Computed values

vitreous HfAl₂O₅, one triplet O2 molecule, energetically preferred site in one glass model, centered 2.19 Å from the nearest atom of the unperturbed network, closest approach O–O at 2.51 Å, guest at rest by r²SCAN+rVV10 (remark: a learned potential made the glass; the search can miss sites where the gas takes an electron or reacts) -> harmonic vibrational frequency of the guest's highest mode with the glass atoms frozen 1590 cm^-1, harmonic vibrational frequency of the guest's 2nd highest mode with the glass atoms frozen 260 cm^-1, harmonic vibrational frequency of the guest's 3rd highest mode with the glass atoms frozen 230 cm^-1, 4th highest harmonic vibrational wavenumber of the guest in the rigid glass 190 cm^-1, 5th highest harmonic vibrational wavenumber of the guest in the rigid glass 180 cm^-1, 6th highest harmonic vibrational wavenumber of the guest in the rigid glass 90 cm^-1